Task: estimate the HSE06 hybrid DFT result for a Ge dangling bond (backed by two Si and one Ge) with N in place of the Ge near the interface of SiO2 on relaxed Si0.25Ge0.75(001) (0.9 angstroms inside the Si0.25Ge0.75 from interface 1) (remark: one site in one model; shallow levels aren't counted).
Answer: stable charge from the valence band maximum to the conduction band minimum of Si0.25Ge0.75 0.00 e